{"compound": "NaLi3C2O6", "space_group": "#12", "method": "PBE+D3", "theoretical E_gap [eV]": 4.04}
{"compound": "1T-chromium disulfide", "method": "rev-vdW-DF2", "remark": "doubtful: the cells may be in different spin or electronic states, so their differences needn't come from the stated change", "mean atomic volume [Å^3/atom]": 16.8}